compound	symmetry	case	method	remark	result
La4YGa5	P4/mmm	(110) surface, 7.8 Å film	HSE06	-	calculated bandgap energy 0.0 eV
Ba3SiO5	I4/mcm	point defect Rh_{Si}, 1/4 substitution	r2SCAN	-	lattice parameter along the a axis 7.261 Å; cell parameter along the c axis 11.62 Å; mean distance between the dopant and its 4 nearest neighbours 1.884 Å; volume change per atom 1.982 %
Sc2CoGa	Fm-3m	(110) facet, 4.5-Å-thick slab	r2SCAN	not the ground state	magnetic moment per atom 0.0 μ_B/atom
Ba2CaRuO6	Fm-3m	(110) facet, 8.8-Å-thick slab	PBEsol	not the ground state	surface energy σ 0.9 J m⁻²
CsAgZrF6	P312	point defect V_{Cs}^{0}, vs. pure elements, 54 atoms/cell	PBEsol	-	energy of formation 5.3 eV
HfSi2	P21/m	-	LDA	-	density of states N(E) averaged over approximately E_F ± 0.4 eV 0.294 states/eV per atom
MoPd3	R-3m	-	HSE06	-	calculated bandgap energy 0.0 eV
Ca2PtAuN	P4/mmm	point defect S_{N}, 1/8 substitution	PBEsol	-	ΔE_sub 0.1 eV
BaSrGeS4	P21/m	-	HSE06	-	formation enthalpy -1.6 eV per atom
V2O5	Cc	point defect Va_{O}^{0} (site 4 of 5), V-rich case, periodic cell with 28 atoms	PBEsol	-	energy of formation 0.1 eV
ordered Hg0.25Zn0.75S0.25Te0.75	Amm2	(010) facet, 21.2-Å-thick slab	PBEsol	-	E_vac − E_VBM 5.2 eV
ordered ZnGe0.5Si0.5As2	I-42m	point defect Al_{Si}, 1/4 substitution	LDA	doubtful: it includes the strain energy of another functional's geometry	ΔE_sub -0.5 eV
CaPt4Si2	P42/mnm	point defect V_{Pt}^{0}, supercell size: 28 atoms	AM05	-	density of states N(E) averaged over approximately E_F ± 0.4 eV 0.400 states/eV per atom
W3SnS4Se4	Pm	neutral Se vacancy (site 1 of 4), 24-atom cell, from the pure elements	rev-vdW-DF2	doubtful: it includes the strain energy of another functional's geometry	energy of formation 0.4 eV
PtAu4Cu5	P4/mmm	-	EAM (force field)	-	lowest ω_opt(Γ) (< 0 if imaginary) 33.87 cm⁻¹
Zr6RuIn	R-3	-	r2SCAN	-	lattice parameter along the a axis 8.212 Å; cell parameter along the c axis 8.888 Å